Simulation summary

When the reaction Sn* + 4 F* + 4 HNMe2(g) → Sn vacancy + Sn(NMe2)4(g) + 4 HF(g) at a top Sn atom (originally bonded to 5 O and 1 F) on fluorinated rutile SnO2(110), with 9.3 F per nm² (1.29 nm² cell) is calculated with HSE06-D3(BJ)//r²SCAN+rVV10 (remark: r2SCAN+rVV10 missed its lab check on which materials etch; sensitive to the slab's thickness), the total reaction energy per atom removed is 7.76 eV.
When the reaction Sn* + 4 F* + 3 H2(g) → Sn vacancy + SnH3F(g) + 3 HF(g) at a top Sn atom (originally bonded to 6 F) on (001) surface of SnF4 (A = 1.65 nm² per surface cell) is calculated with rev-vdW-DF2//r²SCAN+rVV10 (remark: r2SCAN+rVV10 missed its lab check on which materials etch), the total reaction energy per atom removed is 4.23 eV.
We ran r²SCAN+rVV10 on the reaction Cr* + 3 F* + 2 HNMe2(g) → Cr vacancy + CrF(NMe2)2(g) + 2 HF(g) at a top Cr atom (originally bonded to 5 F) on CrF3(01-12) (5-fold-coordinated site) (A = 1.27 nm² per surface cell) (remark: this method missed its lab check on which materials etch; includes a rearrangement of the surface) and found that its total reaction energy per atom removed is 7.13 eV.
We ran ωB97M-V//r²SCAN+rVV10 on the reaction Cu* + Cl* + HNMe2(g) → Cu vacancy + Cu(NMe2)(g) + HCl(g) at a top Cu atom (originally bonded to 3 Cl) on (110) surface of CuCl (A = 1.60 nm² per surface cell) (remark: r2SCAN+rVV10 missed its lab check on which materials etch; the whole slab distorted, so it may not be the real surface) and found that its total reaction energy per atom removed is 4.42 eV.
We ran RPBE//r²SCAN+rVV10 on the reaction Ga* + 3 F* + 2 PMe3(g) → GaF3(PMe3)2(g) at the added Ga atom (originally bonded to 6 F) on GaF3(01-12) with a single extra GaF3 formula unit (A = 2.01 nm² per surface cell) (remark: not checked against measurements) and found that its total reaction energy per atom removed is -0.79 eV.
When the reaction Cu* + I* + CH4(g) → Cu vacancy + Cu(CH3)(g) + HI(g) at a top Cu atom (originally bonded to 3 I) on (110) surface of CuI (A = 1.52 nm² per surface cell) is calculated with HSE06-D3(BJ)//r²SCAN+rVV10 (remark: r2SCAN+rVV10 missed its lab check on which materials etch; includes a rearrangement of the surface; the vacancy's form may be peculiar to r2SCAN+rVV10), the total reaction energy per atom removed is 6.41 eV.
We ran rev-vdW-DF2//r²SCAN+rVV10 on the reaction Zr* + 4 F* + 2 PEt3(g) → Zr vacancy + ZrF4(PEt3)2(g) at a top Zr atom (originally bonded to 6 F) on beta-ZrF4 (100) (A = 1.54 nm² per surface cell) (remark: not checked against measurements) and found that its total reaction energy per atom removed is 0.98 eV.
When the etch reaction LaCl3(s) + DME(g) → LaCl3(DME)(g) (DME = 1,2-dimethoxyethane) of bulk LaCl3 (space group P63/m) is calculated with HSE06-D3(BJ)//r²SCAN+rVV10 (remark: only r2SCAN+rVV10 has a lab check's verdict), the total reaction energy per atom removed is 1.85 eV.
When the etch reaction PbF2(s) + 2 PMe3(g) → PbF2(PMe3)2(g) of PbF2 bulk (space group Fm-3m) is calculated with RPBE//r²SCAN+rVV10 (remark: only r2SCAN+rVV10 has a lab check's verdict), the total reaction energy per atom removed is 0.63 eV.
We ran HSE06-D3(BJ)//r²SCAN+rVV10 on the reaction Al* + 3 F* + H2(g) → Al vacancy + AlHF2(g) + HF(g) at a top Al atom (originally bonded to 6 F) on 6-fold site of α-AlF3(01-12) (A = 1.92 nm² per surface cell) (remark: r2SCAN+rVV10 missed its lab check on which materials etch) and found that its total reaction energy per atom removed is 6.74 eV.
When the reaction Hf* + 4 F* + 2 HNMe2(g) → Hf vacancy + HfF2(NMe2)2(g) + 2 HF(g) at a top Hf atom (originally bonded to 6 F; already out on the surface, 6.3 Å from its lattice site) on fluorinated m-HfO2(-111), F areal density 18.3 × 10¹⁴ cm⁻² (rebuilt surface structure, A_cell = 1.31 nm²) is calculated with HSE06-D3(BJ)//r²SCAN+rVV10 (remark: r2SCAN+rVV10 missed its lab check on which materials etch; the surface has many rebuilt forms, and lower ones may exist; the surface is metastable, as it has a lower form), the total reaction energy per atom removed is 4.60 eV.
When the etch reaction ZnF2(s) + CF3COOH(g) → ZnF(CF3COO)(g) + HF(g) of ZnF2 bulk (space group P42/mnm) is calculated with ωB97M-V//r²SCAN+rVV10 (remark: only r2SCAN+rVV10 has a lab check's verdict), the total reaction energy per atom removed is 2.59 eV.
We ran r²SCAN+rVV10 on the reaction Sc* + 3 F* + 3 CH3SH(g) → Sc vacancy + Sc(SCH3)3(g) + 3 HF(g) at a top Sc atom (originally bonded to 5 F) on ScF3(100) (5-fold-coordinated site) (A = 1.62 nm² per surface cell) (remark: this method missed its lab check on which materials etch; includes a rearrangement of the surface; the vacancy's form may be peculiar to r2SCAN+rVV10) and found that its total reaction energy per atom removed is 8.21 eV.
We ran HSE06-D3(BJ)//r²SCAN+rVV10 on the reaction Cd* + 2 F* + C2H6(g) → Cd vacancy + CdF(C2H5)(g) + HF(g) at a top Cd atom (originally bonded to 7 F) on (111) surface of CdF2 (A = 1.50 nm² per surface cell) (remark: r2SCAN+rVV10 missed its lab check on which materials etch) and found that its total reaction energy per atom removed is 4.66 eV.
We ran ωB97M-V//r²SCAN+rVV10 on the reaction Hf* + 4 F* + 2 PMe3(g) → Hf vacancy + HfF4(PMe3)2(g) at a top Hf atom (originally bonded to 6 F) on amorphous form of HfOF2 (A = 1.39 nm² per surface cell) (remark: not checked against measurements; one site of one small amorphous model) and found that its total reaction energy per atom removed is 1.37 eV.
We ran ωB97M-V//r²SCAN+rVV10 on the reaction Hf* + 4 Cl* + PF3(g) → Hf vacancy + HfCl4(PF3)(g) at a top Hf atom (originally bonded to 4 O and 3 Cl) on chlorinated monoclinic HfO2(-111), with 9.2 Cl per nm² (1.31 nm² cell) (remark: not checked against measurements; includes the strain of a crowded layer; may include a rearrangement of the surface) and found that its total reaction energy per atom removed is 1.56 eV.